First-principles data

[r²SCAN+rVV10] P-3m1 TiSe2(0001) on P63/mmc MoSe2(0001) (remark: this method failed a lab check: work of separation): W_sep = 0.31 J/m^2